r²SCAN on HSE06 geometries run on c-elemental silicon, Ge–Se complex (Ge_Si–Se_Si), spin-1/2 defect with charge +1 in a roughly C_3v configuration (remark: probably depends on the cell's size) finished: net unpaired spin on all germanium atoms combined = 0.14 electrons, net unpaired spin on all selenium atoms combined = 0.02 electrons, net unpaired spin on all silicon atoms combined = 0.84 electrons
PBEsol on HSE06 geometries run on zinc blende SiGe, vanadium atom occupying a Si lattice site, ordered alloy, charge -1, total spin 1, pseudo-Td finished: net unpaired spin on all germanium atoms combined = -0.03 electrons, net unpaired spin on all silicon atoms combined = 0.02 electrons, net unpaired spin on all vanadium atoms combined = 2.02 electrons